r2SCAN+D3(BJ) gives ZrOHI [R3̄m] (at a pressure of 2 GPa) an a-axis lattice constant of 3.617 Å, a cell length c of 32.44 Å, a density ρ of 6.374 g/cm³, a mean distance to the closest neighbouring atom of 2.310 Å, a shortest H–neighbor distance in the first coordination shell of 2.104 Å and a maximum first-shell bond length around hydrogen of 2.322 Å.

PET-OMAD-S+D3(BJ) (machine-learned potential) predicts that BBr₃ [P6₃/m] (at a pressure of 3 GPa) (remark: without LO-TO splitting) has a highest phonon wavenumber at q = 0 (without LO–TO splitting) of 804 1/cm.